DFT results

With GGA-PBE, we obtain for the (11-20) surface of Sn2Pb3Si3 (space group P3m1) (4.4 Å film) (remark: doubtful) an average DOS within approximately ±0.2 eV of the Fermi level of 0.348 states/eV per atom. Calculations on the (010) surface of MoGeSi (space group P21/m) (3.4 Å film) with GGA-PBE yield an average DOS within approximately ±0.2 eV of the Fermi level of 0.577 states/eV per atom.